Simulation summary

Ti2Te (Cmcm) / r²SCAN / near-Fermi-level density of states (DOS, window half-width ≈ 0.2 eV): 0.681 states/eV per atom
RhIrW6 (Pm-3) / rev-vdW-DF2 / near-Fermi-level density of states (DOS, window half-width ≈ 0.2 eV): 1.020 states/eV per atom
Pd2Rh2Co (I4/mmm) / r²SCAN / near-Fermi-level density of states (DOS, window half-width ≈ 0.2 eV): 0.992 states/eV per atom / spin polarization near the Fermi level: -43.25 % / largest on-site spin moment: 2.213 μB
MnAg2Sr2O2Se2 (I4/mmm) / GGA-PBEsol / near-Fermi-level density of states (DOS, window half-width ≈ 0.2 eV): 0.232 states/eV per atom / spin polarization near the Fermi level: -60.26 % / Voigt–Reuss–Hill shear modulus: 35.96 GPa / polycrystalline Young's modulus (Hill): 92.80 GPa / elastic constant C11: 131.2 GPa / elastic constant C12: 58.75 GPa
RuGe (Pnma) / r²SCAN / near-Fermi-level density of states (DOS, window half-width ≈ 0.2 eV): 0.774 states/eV per atom
Pt5Mo (P4/mmm), lattice fixed to that of CrPt5 / r²SCAN / near-Fermi-level density of states (DOS, window half-width ≈ 0.2 eV): 1.184 states/eV per atom
FeTlSe2 (C2/m), uniaxial strain ε = -2% along [010] / r²SCAN (remark: not the ground state; doubtful) / near-Fermi-level density of states (DOS, window half-width ≈ 0.2 eV): 0.721 states/eV per atom / strain energy per atom: 3.029 meV/atom / uniaxial normal stress (compression negative): -1.922 GPa
Ag2LuMg (P4/mmm) / r²SCAN / near-Fermi-level density of states (DOS, window half-width ≈ 0.2 eV): 0.477 states/eV per atom / average vF: 7.211 10⁵ m/s / Voigt–Reuss–Hill shear modulus: 30.52 GPa / polycrystalline Young's modulus (Hill): 80.23 GPa / elastic constant C11: 92.08 GPa / elastic constant C12: 57.77 GPa
In2CuAg2Ni (P3m1) / DFT-LDA / near-Fermi-level density of states (DOS, window half-width ≈ 0.2 eV): 0.325 states/eV per atom
Ti3Mo5 (Cmmm) / GGA-PBEsol / near-Fermi-level density of states (DOS, window half-width ≈ 0.2 eV): 1.288 states/eV per atom
AlMnRuZr (F-43m), uniaxial strain ε = +0.8% along [001] / GGA-PBEsol / near-Fermi-level density of states (DOS, window half-width ≈ 0.2 eV): 1.099 states/eV per atom / average vF: 1.667 10⁵ m/s / spin polarization near the Fermi level: -90.56 % / largest on-site spin moment: 1.967 μB / magneto-crystalline anisotropy energy per atom (positive values indicate an easy axis): 0.019 meV/atom / K_MCA (> 0 for an easy axis): 0.208 MJ/m³
SnW3 (Pm-3n) / GGA-PBEsol / near-Fermi-level density of states (DOS, window half-width ≈ 0.2 eV): 0.534 states/eV per atom / Voigt–Reuss–Hill shear modulus: 118.1 GPa / polycrystalline Young's modulus (Hill): 307.9 GPa / elastic constant C11: 484.6 GPa / elastic constant C12: 150.2 GPa / elastic constant C44: 93.25 GPa
Al5NiCoRu3 (P4mm) / r²SCAN+rVV10 / near-Fermi-level density of states (DOS, window half-width ≈ 0.2 eV): 0.508 states/eV per atom
MnTe (P42/mnm) / GGA-PBEsol (remark: not the ground state) / near-Fermi-level density of states (DOS, window half-width ≈ 0.2 eV): 0.534 states/eV per atom / spin polarization near the Fermi level: -55.54 % / largest on-site spin moment: 4.270 μB [experiment: MnTe (NiAs type, P63/mmc): ordered moment = 5 μB (for Mn)]
Fe2Mg2Ge2N (C2/m) / OFR2 / near-Fermi-level density of states (DOS, window half-width ≈ 0.2 eV): 0.497 states/eV per atom
Ni3PdFeRe3 (P4mm), lattice fixed to that of Co3FePdNi3 / r²SCAN / near-Fermi-level density of states (DOS, window half-width ≈ 0.2 eV): 0.802 states/eV per atom / spin polarization near the Fermi level: -9.01 % / largest on-site spin moment: 2.845 μB
AlVLa2O6 (P4/mmm) / mTASK / near-Fermi-level density of states (DOS, window half-width ≈ 0.2 eV): 0.111 states/eV per atom / spin polarization near the Fermi level: 100 % / largest on-site spin moment: 1.911 μB
Al3CuNiPdZr3 (P-6), biaxially strained by +1.5% in the (11-20) plane / GGA-PBEsol / near-Fermi-level density of states (DOS, window half-width ≈ 0.2 eV): 0.629 states/eV per atom / strain energy per atom: 4.984 meV/atom / average in-plane normal stress (+ tensile, − compressive): 3.050 GPa
NbS2 (P42/mnm) / rSCAN / near-Fermi-level density of states (DOS, window half-width ≈ 0.2 eV): 0.495 states/eV per atom
Rh3Pt5 (I-4m2) / r²SCAN / near-Fermi-level density of states (DOS, window half-width ≈ 0.2 eV): 1.736 states/eV per atom
Ni2UP2 (P4/nmm) / LDA+SOC / near-Fermi-level density of states (DOS, window half-width ≈ 0.2 eV): 1.502 states/eV per atom / largest on-site spin moment: 1.260 μB / magnitude of the largest atomic orbital magnetic moment: 2.101 μB
Mo2W3Al3 (Cmm2) / r²SCAN / near-Fermi-level density of states (DOS, window half-width ≈ 0.2 eV): 0.424 states/eV per atom
Ga3CuAgNi3 (Pmm2), P = 8 GPa / TASK / near-Fermi-level density of states (DOS, window half-width ≈ 0.2 eV): 0.421 states/eV per atom
Pd2Pt5Cd (I4/mmm), +5.4% shear, axes [001] and [100] / HSE / near-Fermi-level density of states (DOS, window half-width ≈ 0.2 eV): 0.620 states/eV per atom / stress in shear: 3.974 GPa